Computed values

## LaPd4Sb2 (P42/mnm)
r²SCAN results
G-modulus: 37.9 GPa
tensile modulus: 103 GPa
Poisson's ratio σ: 0.36
calculated density: 9.59 g/cm³
inverse volume compressibility: 119 GPa
Ranganathan–Ostoja-Starzewski anisotropy index: 0.53

## orthorhombic NaPF₆·H₂O (Pnna)
r²SCAN results
H–O nearest-neighbor distance: 0.97 Å
P–F nearest-neighbor distance: 1.61 Å
Na–F nearest-neighbor distance: 2.30 Å